Simulation summary

## bare Cu(110), recoil ejection of Cu from the surface, kick 50° from the outward normal at a random open azimuth to the Cu atom, which has 7 Cu-Cu bonds to the surface and is outermost, 0.72 nm² cell at 0 K, one trajectory after a recoil of 10.89 eV
r2SCAN molecular dynamics results
remark: may be off, as the trajectory didn't conserve energy well
local moment μ_Cu (within atomic spheres, t = 134.02 fs): 0.22 Bohr magnetons
local moment μ_Cu (within atomic spheres, t = 173.85 fs): 0.28 Bohr magnetons